Calculated properties

## cadmium(II) chloride (space group R-3m), 2D slab, 4L
DFT-LDA results
electron affinity: 4.79 eV

## osmium diselenide (space group Pa-3), (001) slab, 5.9 Å thin film
r2SCAN meta-GGA results
electron affinity: 4.57 eV

## ordered Ge₀.₅Si₀.₅O₂ (space group C222₁), (110) slab, 5.1 Å thin film
HSE06@PBE results
electron affinity: 3.70 eV

## GaO₃Sc (space group C2/m), (100) slab, 6.3 Å thin film
DFT (PBEsol) results
electron affinity: 3.17 eV

## rutile titania, (100) slab, 11.5 Å thin film
DFT (PBEsol) results
electron affinity: 5.53 eV
experiment: TiO2 (rutile, P42/mnm): electron affinity = 4 eV

## CdMgSSe (space group P3m1), (11-20) slab, 8.4 Å thin film
DFT (PBE) results
electron affinity: 3.93 eV

## CSi₆Sn (space group R3m), (11-20) slab, 3.8 Å thin film
DFT (PBEsol) results
electron affinity: 4.53 eV

## NaKCl2 (space group R-3m), (11-20) surface, 6.4 Å film
DFT (PBE) results
electron affinity: 1.72 eV

## FePTe₃ (space group R-3), 2D slab, 1 layer thick
r2SCAN+rVV10 results
electron affinity: 4.76 eV

## Tl2BiSbSe4 (space group C2/m), (010) surface, 4.2 Å film
DFT-LDA results
electron affinity: 3.57 eV

## InGaP2 (space group P3m1), (11-20) surface, 4.0 Å film
HSE06@PBE results
electron affinity: 3.51 eV

## AgBiCl₄, 2D slab
DFT (PBEsol) results
electron affinity: 4.61 eV